- FeIr$_8$ in #139: r²SCAN maximum magnetic moment on an individual atom 3.07 μ_B, magnetisation μ$_{0M}$ 0.17 T, modulus of the electron spin polarization P(E$_F$) 17 %, lowest energy among non-FM spin configurations, referenced to FM 103 meV per magnetic atom
- Sc$_2$Re in #6: r²SCAN ρ 7.23 g cm⁻³, E$_{compound}$ − E$_{competing}$ phases 49 meV atom⁻¹, cohesive energy 5.34 eV atom⁻¹, Fermi-level density of states 0.76 per eV per atom